Compound	Space group	Case	Functional	Remark	Result
Sc4C5(2 0 1)	Pbam, orthorhombic	-	r2SCAN+rVV10	-	surface energy per unit area 1.35 J m⁻²
Cu2InGaTe4	I-4	(110) surface	HSE06, as a correction to r2SCAN+rVV10	-	HSE06-calculated ionization energy (IE) 5.16 eV; depth of the HSE06 conduction band edge below the vacuum level at the most stable surface 3.74 eV
SnSiSe4(1 0 1)	I-4, tetragonal	-	r2SCAN meta-GGA	-	surface energy per unit area 0.43 J m⁻²
Ni2Zn3Si	Fd-3m, cubic	-	r2SCAN meta-GGA	-	formation energy per atom -0.33 eV atom⁻¹
CrNi2B4	Immm, orthorhombic	-	r2SCAN meta-GGA	-	net magnetization 0.00 μB/atom
Hg2CdSe3	Cc, monoclinic	-	HSE06 hybrid DFT	-	calculated smallest direct band-gap energy Eg,dir 0.35 eV; calculated band gap including spin-orbit coupling 0.22 eV
double perovskite Ca2InTaO6	-	-	r2SCAN (on a learned potential's structures, which DFT didn't relax again where its forces were small, with any size correction from that potential's own relaxations)	-	copper interstitial migration energy along the most favorable pathway 0.443 eV
Bi4Se3S3	Pmc21, orthorhombic	-	r2SCAN+rVV10	-	bulk modulus 36 GPa
Mg3GaN	Pm-3m	-	r2SCAN meta-GGA	-	bulk modulus 81 GPa
orthorhombic BeSiN2	Pna21, orthorhombic	Zn in an interstitial position	r2SCAN meta-GGA	with one Be atom pushed out of its site	Zn–host binding energy for a single guest atom -8.27 eV; insertion voltage V_ins (one Zn atom added) -4.13 V; relaxation volume Ω_rel of an interstitial zinc atom 14.8 Å3
BaMg40Zn7N32	Imm2, orthorhombic	-	r2SCANh	-	average volume per atom 12.4 Å³ per atom
Li2Sr2Zn15(0001)	R-3m, rhombohedral	-	r2SCAN meta-GGA	on the SrZn3 side of (0001), next to Li, Sr and Zn	dissociation barrier of adsorbed N2 (r2SCAN) 1.82 eV; activation barrier Ea for dissociative adsorption of N2(g) calculated with the r2SCAN functional 1.64 eV; E_ads(dissociated N2, adjacent fragments, r2SCAN) -0.13 eV; r2SCAN TS energy for N2 dissociation relative to the gas-phase molecule and clean surface 1.644 eV